Simulation summary

At the PBEsol on HSE06 geometries level, silicon-site magnesium adjacent to carbon-site chlorine in 4H-silicon carbide (4H polytype, charge 0, spin 1/2, on the hexagonal site of C and the quasi-cubic site of Si, about C1 symmetry, nucleus: Si with 3 C at 1.83 Å, 1 Cl at 2.47 Å and 3 Si at 2.61 to 2.64 Å, with the most spin) shows a net spin within the atom's Voronoi cell of 0.265 electrons.
According to r2SCAN on HSE06 geometries, Ti on Hf's site next to Y on Hf's site in monoclinic HfO2 (P21/c) (charge 0, spin 1/2, about C1 symmetry, nucleus: Hf with 7 O at 2.00 to 2.30 Å, 2.17 Å from the atom with the most spin) (remark: a lower, rearranged state exists) has a net spin within the atom's Voronoi cell of -0.012 electrons.